BaCuSeF [P4/nmm]; TASK (remark: doubtful); hole effective mass (harmonic mean over directions): 1.033 m0
K₂SnAs₂ [Ibam], [010] axis strained by +1.6%, remaining dimensions unchanged; PBEsol; hole effective mass (harmonic mean over directions): 1.287 m0; elastic strain energy: 0.859 meV atom⁻¹; σ (uniaxial, tension positive): 0.531 GPa
Ca₂Al₂Se₃Te₂ [P3̄m1]; r2SCAN+D3(BJ); hole effective mass (harmonic mean over directions): 0.639 m0
SrO₂ [I4/mmm], pressure: 12 GPa; r2SCAN (remark: doubtful); hole effective mass (harmonic mean over directions): 2.236 m0
GaBN₂ [P3m1]; PBEsol; hole effective mass (harmonic mean over directions): 0.710 m0; Voigt–Reuss–Hill shear modulus: 138.1 GPa; polycrystalline Young's modulus (Hill): 349.0 GPa; elastic stiffness coefficient c11: 399.7 GPa; elastic stiffness coefficient c12: 163.9 GPa
KLiZn₃O₄ [Cm], (001) biaxial strain, ε = +1.5%; SG4; hole effective mass (harmonic mean over directions): 0.937 m0
TiSSe [I2₁2₁2₁], ε_[010] = +1%, uniaxial; r2SCAN; hole effective mass (harmonic mean over directions): 1.010 m0; elastic strain energy: 0.034 meV atom⁻¹; σ (uniaxial, tension positive): 0.153 GPa
C₂₆H₁₂S₈ [P1̄]; HSE06+D3(BJ) (remark: doubtful); hole effective mass (harmonic mean over directions): 1.103 m0
A-type Y2O3 [P-3m1], -2.4% uniaxial strain along [1-100]; PBEsol; hole effective mass (harmonic mean over directions): 0.868 m0; elastic strain energy: 2.489 meV atom⁻¹; σ (uniaxial, tension positive): -2.562 GPa
Ca3SnF2 [Cmcm], at 1.5 GPa; HSE06 (remark: doubtful); hole effective mass (harmonic mean over directions): 0.562 m0
Ag₂SnCl₆ [R3̄]; r2SCAN+D3(BJ) (remark: doubtful); hole effective mass (harmonic mean over directions): 2.267 m0
t-Se, ε_[112̄0] = +4.5%, uniaxial; vdW-DF2 (remark: doubtful); hole effective mass (harmonic mean over directions): 0.467 m0 [measured: unstrained Se (trigonal, P3121): hole mass 1.4 m_e (density-of-states)]
Li₂HgSiS₂Se₂ [Aem2]; r2SCAN; hole effective mass (harmonic mean over directions): 0.693 m0; ΔE relative to the Fmm2 configuration: 5.436 meV atom⁻¹
Ga₄Sb₃PS₄ [Cm]; PBEsol; hole effective mass (harmonic mean over directions): 0.494 m0
α-PbO2-type SnO₂ [Pbcn], (100) biaxial strain, ε = -3%; SOGGA; hole effective mass (harmonic mean over directions): 1.273 m0; median optical excitation energy: 8.589 eV; elastic strain energy: 15.12 meV atom⁻¹; mean biaxial stress (tension positive): -6.723 GPa
Ca4HfZr3S12 [Pm]; PBEsol; hole effective mass (harmonic mean over directions): 0.661 m0